| Crystal | Case | Theory | Remark | Initial-state Ga 1s binding-energy shift (relative to its element's mean in the defect-free film) [eV] | Initial-state Ga 1s binding-energy shift (relative to the same atom without the defect) [eV] |
|---|---|---|---|---|---|
| amorphous InGaZnO4 with a low mass density of 5.53 g cm⁻³ | Ga atom (bonded to 4 O; to 5 O without the defect; 3.71 Å from the defect) at an O vacancy holding two H (charge 0; as two H on metals; the missing O was bonded to 3 In and 1 Ga; nearest metals Ga at 1.9 Å, In at 2.3 Å, In at 2.4 Å, In at 2.8 Å and In at 3.6 Å) | r²SCAN | not checked against measurements; a learned potential made the glass; includes a lasting rearrangement of the glass; with the core hole its sign may differ | -0.14 | -0.21 |